Computed values

AlN(10-10) passivated with one NH<sub>2</sub> group on every outermost Al and one H atom on every outermost N, band of the bend of NH bonded to three Al (the higher in wavenumber of 2 such; 2 modes per cell) at the reacting site before the step N-H* + SiMe3(NMe2) → N-SiMe3* + HNMe2, simulation cell of 0.9 nm² | r²SCAN+rVV10 | harmonic frequency ω of the band's lowest-frequency mode 982 1/cm | highest harmonic normal-mode frequency within the band 1014 1/cm
am-InGaZnO<sub>4</sub>, O atom (bonded to 2 In and 1 Ga; 3.45 Å from the defect) at an O vacancy holding one H (charge -1; as H on metal; the missing O was bonded to 2 In and 1 Zn; nearest metals In at 1.9 Å, Zn at 2.2 Å, In at 2.2 Å, Ga at 3.3 Å and Ga at 3.6 Å) | HSE06 on r²SCAN geometries (remark: such values missed their lab check; a learned potential made the glass; it may ionize in a larger cell; metals trap two of the electrons, and in HSE06 such forms are almost never as stable as charge +1; includes a lasting rearrangement of the glass) | ¹⁷O C_Q 5.57 MHz
acetic acid adsorbed on bare α-Al2O3(0001), coverage 0.73 per nm², reacted: split into C2H3O2 (on Al) and H (on O), 1 O-H bond opened | rev-vdW-DF2//r²SCAN+rVV10 (remark: other products may be lower) | reactive chemisorption energy, gas-phase reference (negative = exothermic) -2.24 eV
single Ru adatom on bare Ti-terminated TiN(111) | transition-state theory on RPBE with rev-vdW-DF2's prefactor (remark: the same calculation in r2SCAN+rVV10 missed its lab check on barriers; the program warned about an electronic state; the slab's magnetism may be an artefact) | jump rate per path along the easiest diffusion direction at 25 °C 1.5e+08 s⁻¹ | jump rate per path along the easiest diffusion direction at 100 °C 1e+09 s⁻¹ | jump rate per path along the easiest diffusion direction at 250 °C 8.7e+09 s⁻¹ | jump rate per path along the easiest diffusion direction at 400 °C 2.9e+10 s⁻¹